Calculated properties

Q: What does PBE0 give for 1T-PtS2 (remark: it relaxed far from the starting structure)?
A: The highest phonon at Γ with LO-TO splitting is 352 cm⁻¹.

Task: estimate the HSE06 result for rutile MgF2 [#136].
Answer: highest phonon at Γ with LO-TO splitting 617 cm⁻¹

When SrCl2 (Fm-3m) is measured, the zone-centre LO phonon is 228 cm⁻¹ (fluorite, F1u mode, infrared).
Q: What does RPBE give for fluorite-type SrCl2 [Fm-3m]?
A: The highest phonon at Γ with LO-TO splitting is 206 cm⁻¹ and the LO phonon at Γ is 206 cm⁻¹.

When TmTe (Fm-3m) is measured, the zone-centre LO phonon is 146 cm⁻¹ (IR reflectivity).
Task: estimate the LDA result for rock-salt TmTe [Fm-3m] (4f electrons in the valence) (remark: the same as without the splitting, since it is a metal in LDA).
Answer: highest phonon at Γ with LO-TO splitting 139 cm⁻¹